Calculated properties

The reaction [C5H7O2]* + Mo(cht)(CO)3 → [C5H7O2]Mo(cht)(CO)2* + CO (Mo(cht)(CO)3 = tricarbonyl(cycloheptatriene)molybdenum) at a full inhibitor layer of acetylacetone (enol) (bound by Hacac → C5H7O2* + ½ H2; 3.4 per nm²), less one molecule per cell, on bare (100) face of TiN (1.78 nm² cell, gas at 10 Pa) was studied in transition-state theory on optB88-vdW//r2SCAN+rVV10 (remark: not checked against measurements; a spectator ligand has slipped on or left its metal; with estimated vibrations), where its log10 of the forward rate constant from the adsorbed state (s⁻¹) at 250 °C equals -3.6.

Within transition-state theory on rev-vdW-DF2//r2SCAN+rVV10, the reaction Mo(PhEt)2 → C16H19Mo* + H* (by C-H scission; Mo(PhEt)2 = bis(ethylbenzene)molybdenum) at a full inhibitor layer of aniline (bound by aniline → C6H6N* + ½ H2; 2.7 per nm²) on bare W(110) surface (1.48 nm² cell, gas at 10 Pa) (remark: not checked against measurements; with estimated vibrations) is found to have an Arrhenius Ea of the reaction from the adsorbed state at 250 °C of 0.87 eV, a log10 of the forward rate constant from the adsorbed state (s⁻¹) at 250 °C of 3.3 and a log10(k_−1/s⁻¹) for the reverse step at 250 °C of 4.2.